OH-terminated amorphous SiO<sub>2</sub> (4.1 OH nm⁻²), band of the antisymmetric deformation of CH3 bonded to C (2 modes per cell) at the reacting site after the step O-H* + SiMe3(OEt) → O-SiMe2(OEt)* + CH4, slab model with a cell area of 1.5 nm² / rev-vdW-DF2 (remark: such values missed their lab check in r2SCAN+rVV10; one small patch, and a learned potential made the glass; the product may have lower forms) / harmonic wavenumber (intensity-weighted mean): 1425 cm-1
bare ruthenium (0001) substrate, band of the antisymmetric stretch of H bonded to B and Ru (mixed with the symmetric stretch of H bonded to B and Ru; the lower in wavenumber of 2 such; one mode per cell) at the reacting site after the step BH3 → BH2* + H*, slab model with a cell area of 1.0 nm² / PBEsol (remark: such values missed their lab check in r2SCAN+rVV10; the product may have lower forms) / harmonic wavenumber: 898 cm-1
hexagonal La2O3 (P-3m1), Al on La's site next to interstitial H, charge -1, Cs symmetry, local vibrational mode: the 7th highest of 7, mainly a stretch of O-Al / r²SCAN (remark: its lab check passed, but had no case like this) / harmonic wavenumber: 606 cm-1 / harmonic wavenumber (¹⁸O in place of ¹⁶O at an O 1.81 Å from the defect's Al): 594 cm-1
bare iridium (111) substrate, band of the twist of CH2 bonded to two Ir (one mode per cell) at the reacting site after the step Me* → CH2* + H* (earlier: Me is adsorbed alone), slab model with a cell area of 1.0 nm² / r²SCAN+rVV10 (remark: such values missed their lab check in r2SCAN+rVV10; other bonds also changed, which the equation doesn't show; the product may have lower forms) / harmonic wavenumber: 646 cm-1 / harmonic wavenumber with D in place of H: 459 cm-1
(0001)-oriented α-Al<sub>2</sub>O<sub>3</sub> with a bare surface, band of the rock of CH3 bonded to Si (the 3rd highest in wavenumber of 3 such; one mode per cell) at the reacting site after the step SiMe3(NMe2) → SiMe3* + NMe2*, slab model with a cell area of 1.4 nm² / PBEsol (remark: such values missed their lab check in r2SCAN+rVV10; other bonds also changed, which the equation doesn't show; the product may have lower forms) / harmonic wavenumber: 697 cm-1
bare rhodium (111) substrate, band of the antisymmetric deformation of CH3 bonded to two Rh (mixed with the umbrella of CH3 bonded to two Rh; the higher in wavenumber of 2 such; one mode per cell) at the reacting site after the step AlMe3 → AlMe2* + Me*, slab model with a cell area of 1.0 nm² / r²SCAN+rVV10 (remark: such values missed their lab check in r2SCAN+rVV10; the product may have lower forms) / harmonic wavenumber: 1501 cm-1 / harmonic wavenumber with D in place of H: 1084 cm-1
AlN(10-10) with OH and H coadsorbed one per site on all first-layer Al and N atoms respectively, band of the antisymmetric Al-N stretch of NH bonded to three Al (9 modes per cell), slab model with a cell area of 0.9 nm² / r²SCAN+rVV10 / harmonic wavenumber (intensity-weighted mean): 655 cm-1 / harmonic wavenumber with D in place of H: 609 cm-1
wurtzite beryllium oxide (P6<sub>3</sub>mc, #186), F–B complex (FO–BBe), charge 0, C1 symmetry, local vibrational mode: the only one / HSE06 at r²SCAN's lattice (remark: its lab check passed, but had no case like this; may lie within the host's longitudinal optical band) / harmonic wavenumber: 1116 cm-1
3C-silicon carbide (F-43m, #216), interstitial Si (Si<sub>i</sub>), 3C polytype, charge 0, C2v symmetry, local vibrational mode: the 2nd highest of 4, mostly of atoms other than the defect's Si / RPBE at r²SCAN's lattice (remark: may lie within the host's longitudinal optical band) / harmonic wavenumber: 981 cm-1
OH-covered monoclinic HfO<sub>2</sub>(-111) (2.3 terminal OH nm⁻², 2.3 bridging OH nm⁻²), band of the Si-C stretch of CH2 bonded to C and Si (one mode per cell) at the reacting site after the step O-H* + Si(nPr)Cl3 → O-Si(nPr)Cl2* + HCl, slab model with a cell area of 1.3 nm² / rev-vdW-DF2 (remark: such values missed their lab check in r2SCAN+rVV10; the product may have lower forms) / harmonic wavenumber: 708 cm-1
OH-modified Si(111) with one Si–OH bond at every surface Si atom, band of the torsion of OH bonded to Si (2 modes per cell) at the reacting site before the step O-H* + MoO2Cl2 → O-MoO2Cl* + HCl, slab model with a cell area of 1.2 nm² / rev-vdW-DF2 (remark: an idealized termination; less sure, as it couples to atoms that were held) / harmonic wavenumber (intensity-weighted mean): 332 cm-1
cubic scandium oxide (Ia-3, #206), H–vacancy complex (H<sub>i</sub>–V<sub>Sc</sub>), charge 0, C1 symmetry, local vibrational mode: the 3rd highest of 4, mainly a stretch of O-O / RPBE at r²SCAN's lattice (remark: its lab check passed, but had no case like this) / harmonic wavenumber: 796 cm-1